DFT results

When an F atom (bonded to Si, and to Ga of the surface; F-Si 1.76 Å, F-surface Ga 2.04 Å) of intact adsorbed SiF4 on bare, unpassivated (10-10) GaN (coverage 1.01 per nm²) is calculated with r2SCAN ΔSCF on r2SCAN+rVV10 geometries (remark: not checked against measurements; partly dissociated, with a bond stretched by over 18%), the ΔBE(F 1s) vs. F bonded to Si in SiF4(g) is -3.37 eV, the F 1s binding-energy shift excluding final-state relaxation, relative to F bound to Si in gaseous SiF4 is -0.74 eV and the final-state contribution to the F 1s core-level shift relative to F bonded to Si in gas-phase SiF4 is -2.63 eV. We ran r2SCAN ΔSCF on r2SCAN+rVV10 geometries on an F atom (bonded to B) of intact adsorbed BF3 on bare, unpassivated (100) MgO (coverage 0.71 per nm²) (remark: not checked against measurements) and found that its ΔBE(F 1s) vs. F bonded to B in BF3(g) is -3.97 eV, its F 1s binding-energy shift excluding final-state relaxation, relative to F bound to B in gaseous BF3 is -2.36 eV and its final-state contribution to the F 1s core-level shift relative to F bonded to B in gas-phase BF3 is -1.61 eV. We ran PBEsol ΔSCF on r2SCAN+rVV10 geometries on an F atom (in C5HF6O2; bonded to C; F-C 1.32 Å; one of 2 alike) of reacted hexafluoroacetylacetone (enol) (split into C5HF6O2 (on Hf) and H (on O)) on fluorinated monoclinic HfO2(001) surface with 7.6 bridging F atoms per nm² (coverage 0.95 per nm²) (remark: not checked against measurements; one of several forms of this termination; the surface is metastable, as it has a lower form; other products may be lower) and found that its F 1s binding energy shift with respect to F bonded to C in Hhfac vapor, average of 3 like atoms is -0.44 eV. We ran PBEsol ΔSCF on r2SCAN geometries on F on O's site next to Ge on Ga's site in β-Ga2O3 in C2/m (charge 0, on the O site with 3 Ga at 1.84 to 1.94 Å and the Ga site with 4 O at 1.84 to 1.87 Å, atom: F with 2 Ga at 1.84 to 1.93 Å and 1 O at 2.38 Å, part of the defect) (remark: such values missed their lab check, which had only other elements) and found that its F 1s binding energy minus that of fluorine substituting for oxygen in charge state +1 is -1.16 eV. We ran RPBE ΔSCF on r2SCAN+rVV10 geometries on an F atom (bonded to Hf; one of 2 alike) of intact adsorbed HfF4 on clean Co(0001) surface (coverage 1.19 per nm²) (remark: not checked against measurements) and found that its BE(F 1s) + Φ(adsorbate-free surface) − BE(F 1s, F bonded to Hf in HfF4 gas) is -3.11 eV. When an F atom (in C4F5; bonded to C, and to Ru of the surface) of reacted hexafluorobutadiene (split into F (on Ru) and C4F5 (on O and Ru)) on Ru(0001) with one hcp-bound O atom per four top-layer Ru atoms (2×2 periodicity) (coverage 0.99 per nm²) is calculated with r2SCAN ΔSCF on r2SCAN+rVV10 geometries (remark: not checked against measurements; other products may be lower), the ΔE_B(F 1s) + Φ(adsorbate-free surface), relative to gaseous C4F6 F bonded to C at 1.31 Å is -4.19 eV, the initial-state part of the F 1s shift (relative to F bonded to C in gaseous C4F6, F-C 1.31 Å, after adding the adsorbate-free surface's work function) is -0.84 eV and the final-state (screening) part of the F 1s shift (relative to F bonded to C in gaseous C4F6, F-C 1.31 Å, after adding the adsorbate-free surface's work function) is -3.35 eV. When an F atom (in F3S; bonded to S; F-S 1.75 Å; one of 2 alike) of reacted SF4 (split into F3S (on Ge) and F (on Si)) on (2×1)-reconstructed Si0.5Ge0.5(100) with each dimer atom capped by a single H (coverage 0.82 per nm²) is calculated with PBEsol ΔSCF on r2SCAN+rVV10 geometries (remark: not checked against measurements; one random arrangement of the alloy; other products may be lower), the F 1s core-level shift vs. the mean of the 4 F atoms bonded to S in gas-phase SF4 is -5.07 eV. When a defect pair of O incorporated on the F sublattice and a F self-interstitial (O_F–F_i) in calcium fluoride (CaF2) in Fm-3m, cubic (charge 0, atom: F with 1 O at 1.48 Å and 3 Ca at 2.46 to 2.47 Å, part of the defect) is calculated with HSE06 ΔSCF on r2SCAN geometries (remark: such values missed their lab check, which had only other elements; the ground state's spin is unsure), the F 1s binding energy shift with respect to the pristine bulk is 2.59 eV.